{"compound": "AsS", "space_group": "Cmc21", "method": "r²SCAN+rVV10", "remark": "doubtful: it includes the strain energy of another functional's geometry", "ΔE (vs. C2/c phase) [meV/atom]": 288.8}